{"formula": "K4Y3MnTe8", "sg": "R-3m", "xc": "r2SCAN+rVV10", "spin polarization of the current [%]": 89}
{"formula": "Y2ZnIn3", "sg": "P63/mmc", "xc": "r2SCAN meta-GGA", "electric field gradient Vzz at Y [×10²¹ V/m²]": -3.74, "asymmetry parameter η of the Y EFG tensor": 0.00, "electric field gradient Vzz at Zn [×10²¹ V/m²]": 3.91, "asymmetry parameter η of the Zn EFG tensor": 0.00, "size of the Zn NMR quadrupolar coupling CQ [MHz]": 11.5, "Zn NQR frequency ν_NQR (highest line) [MHz]": 3.46}
{"formula": "Y12SnSi4S28", "sg": "P1", "xc": "r2SCAN meta-GGA", "rate of change of the band gap with pressure [meV/GPa]": -3.4, "calculated bandgap volume deformation potential αV [eV]": 0.24, "B [GPa]": 68.4}
{"formula": "Y3Pt4Zn2", "sg": "C2/m", "xc": "r2SCAN meta-GGA", "modulus of rigidity (G) [GPa]": 26.6, "E-modulus [GPa]": 74.0, "Poisson's ratio": 0.39, "crystal density [g/cm³]": 10.9, "B [GPa]": 107, "universal anisotropy index (5G_V/GR + KV/KR − 6)": 1.6}
{"formula": "Li3Ta7O19", "sg": "P63/m", "xc": "r2SCAN+SOC", "valence-band spin splitting [meV]": 0.00, "valence-band spin-splitting coefficient α [eV Å]": 0.00, "conduction band spin-splitting energy [meV]": 0.00, "linear spin-splitting coefficient of the conduction band [eV Å]": 0.00}
{"formula": "KTlBeF6", "sg": "P21/m", "xc": "r2SCAN meta-GGA", "energy separation ΔE to the next valence band [eV]": 0.00}
{"formula": "BaSr2Cu3O6", "sg": "P4/mmm", "xc": "r2SCAN+U", "Ba 5d partial density of states at the Fermi level per eV per Ba atom": 0.012, "Sr 4d partial density of states at the Fermi level per eV per Sr atom": 0.069, "Cu 3d partial density of states at the Fermi level per eV per Cu atom": 0.58, "O 2p partial density of states at the Fermi level per eV per O atom": 0.56}
{"formula": "Fr3AmSb2O6", "sg": "P-3m1", "xc": "r2SCAN shifted to the HSE06 gap", "direct optical absorption onset E_onset at 1 μm⁻¹ [eV]": 3.06, "calculated E_onset − Eg [eV]": 0.16, "direct optical absorption onset E_onset at 10 μm⁻¹ [eV]": 3.10, "direct contribution to the absorption coefficient at 589 nm [per μm]": 0.00, "ideal solar cell efficiency for a 0.5 μm thick absorber with direct absorption only [%]": 1.8}
{"formula": "Cu2CdGeTeS3", "sg": "Cm", "xc": "r2SCAN meta-GGA", "mh* along b [mₑ]": 0.34, "effective hole mass along a direction tilted 7° from the normal to the a–b plane [mₑ]": 1.1, "effective mass of holes at 7° to the a-axis [mₑ]": 5.1}
{"formula": "C12H12ClFN2O3", "sg": "P-1", "xc": "r2SCAN+rVV10", "energy separation ΔE to the next valence band [eV]": 0.00}
{"formula": "La4Au", "sg": "I4/mmm", "xc": "r2SCAN meta-GGA", "average QTAIM atomic volume of La [Å³]": 34.1, "average QTAIM atomic volume of Au [Å³]": 33.3}
{"formula": "CuSe2Br", "sg": "P21/c", "xc": "r2SCAN+rVV10 shifted to the HSE06 gap", "long-wavelength index of refraction": 2.80, "high-frequency dielectric constant ε∞": 7.82, "optical constant n at 589 nm": 3.56, "Δn (long-wavelength limit)": 0.510, "birefringence at 589 nm": 1.177, "direct optical absorption onset E_onset at 1 μm⁻¹ [eV]": 1.74}
{"formula": "CrNi3Rh12", "sg": "P4/mmm", "xc": "HSE06 hybrid DFT", "calculated energy gap [eV]": 0.0}
{"formula": "CePmO2Te", "sg": "I4mm", "xc": "r2SCAN meta-GGA", "size of the spin moment μS per cerium atom with spin-orbit interaction, neglecting the 4f moments on promethium [Bohr magnetons]": 0.87, "net spin magnetization excluding the 4f moments of promethium (SOC included) [μB per formula unit]": 0.99}
{"formula": "NiGaS2", "sg": "P-4m2", "xc": "r2SCAN meta-GGA", "normalized volume derivative of the magnetic moment, (V/M)(dM/dV)": 0.32, "B [GPa]": 89.5}
{"formula": "SrNi2Cu3", "sg": "P6/mmm", "xc": "r2SCAN meta-GGA", "absorption cross section per particle volume (C_abs/V) for a small sphere immersed in water, 400 to 700 nm [μm²/μm³]": 17, "absorption cross section per particle volume (C_abs/V) for a small sphere immersed in water, 700 to 1350 nm [μm²/μm³]": 6.0}
{"formula": "Sr2AgAu", "sg": "P21/m", "xc": "r2SCAN meta-GGA", "CIELAB lightness L*": 78, "CIELAB a* (+ red, − green)": 1, "b* value": 5, "colour coordinate C* (CIELAB)": 5}
{"formula": "Ti3RuPd4", "sg": "P4/mmm", "xc": "r2SCAN meta-GGA", "average interband ε₂ between 800 and 2500 nm": 20}
{"formula": "Sr2CaTi3O9", "sg": "P4/mmm", "xc": "r2SCAN meta-GGA", "Ti 3d orbital occupancy per atom": 2.0, "VBM-referenced center of mass of the occupied Ti 3d partial DOS [eV]": -3.49, "O 2p orbital occupancy per atom": 5.1, "VBM-referenced center of mass of the occupied O 2p partial DOS [eV]": -2.37}
{"formula": "Rb2MnCrS4", "sg": "Fddd", "xc": "r2SCAN+rVV10", "energy separation to the next valence band of the same spin [eV]": 0.00}
{"formula": "Sr2Ga5Al3", "sg": "P-4m2", "xc": "r2SCAN meta-GGA", "electric field gradient Vzz at Sr [×10²¹ V/m²]": 1.78, "asymmetry parameter η of the Sr EFG tensor": 0.31, "size of the Sr NMR quadrupolar coupling CQ [MHz]": 13.1, "Sr NQR frequency ν_NQR (highest line) [MHz]": 2.16}
{"formula": "Sc3ZrMn8", "sg": "P1", "xc": "r2SCAN meta-GGA", "Sc 3d orbital occupancy per atom": 1.9, "centre of gravity of the occupied Sc 3d states with respect to the Fermi energy [eV]": -1.45, "Zr 4d orbital occupancy per atom": 3.3, "centre of gravity of the occupied Zr 4d states with respect to the Fermi energy [eV]": -1.64, "Mn 3d orbital occupancy per atom": 5.6, "centre of gravity of the occupied Mn 3d states with respect to the Fermi energy [eV]": -2.87}
{"formula": "Y8CuAl2", "sg": "C2/m", "xc": "r2SCAN meta-GGA", "unscreened plasma frequency [eV]": 1.69, "rms band velocity at the Fermi level [×10⁵ m/s]": 1.88, "product of electrical resistivity ρ and carrier mean free path λ [×10⁻¹⁶ Ω m²]": 35.5, "minimum plasma frequency [eV]": 1.43, "maximum plasma frequency [eV]": 1.87, "product of bulk resistivity and mean free path (ρ0λ) along the optimal axis [×10⁻¹⁶ Ω m²]": 29.7}
{"formula": "La4O4Se2S", "sg": "Amm2", "xc": "r2SCAN meta-GGA", "C11 [GPa]": 142, "C12 [GPa]": 48.2, "C13 [GPa]": 49.6, "C22 [GPa]": 174, "C23 [GPa]": 60.0, "C33 [GPa]": 120}